DFT results

compound	symmetry	theory	result
orthorhombic In5GaBi2	Pbam	r2SCAN+rVV10	formation energy from the elements 0.1 eV per atom
cubic PdCu7	Fm-3m	DFT-r2SCAN	ε″ (interband, 3 eV) 7.5; ε″ (interband, 5 eV) 5.9
tetragonal Ti3TaPd2	P4/mmm	DFT-r2SCAN	Ti-3d N(EF) per eV per Ti atom 1.24; Ta-5d N(EF) per eV per Ta atom 0.53; Pd-4d N(EF) per eV per Pd atom 0.26
monoclinic ScNiZn11	C2/m	DFT-r2SCAN	absolute value of eQV_zz/h at the nickel nucleus 4.54 MHz; position of the highest-frequency peak in the nickel NQR spectrum 2.28 MHz
monoclinic Ba3AsP	P21/c	r2SCAN+rVV10 shifted to the HSE06 gap	refractive index n for 589 nm light polarised almost normal to the a–b plane 3.21; refractive index at 589 nm for light polarized along b 3.36; RI at 589 nm (vibration direction 4° from a) 3.87
tetragonal MgPd5In4	P4/mmm	DFT-r2SCAN	ε″ (interband, 0.5 eV) 45; ε″ (interband, 0.75 eV) 17; ε″ (interband, 1 eV) 6.2; ε″ (interband, 1.25 eV) 3.0; ε″ (interband, 1.5 eV) 1.8; ε″ (interband, 2 eV) 3.9
Ag6MnGeS8	F-43m	DFT-HSE06	calculated band-gap energy 0.0 eV
cubic TaNi3S4	P-43m	DFT-r2SCAN	CIE L* 48; CIELAB red-green coordinate a* 2; b* -20; CIE 1976 a,b chroma 20